Task: estimate the PBEsol result for a triangular 15-atom Ru island on the (0001) surface of Ru (P63/mmc) (unreconstructed, one layer high on the crystal's own sites, 6×6 cell, bounded by A steps (square microfacets)).
Answer: lowering of its energy by relaxation 1.68 eV, mean bond length within the island 2.628 Å and mean height above the clean terrace 2.02 Å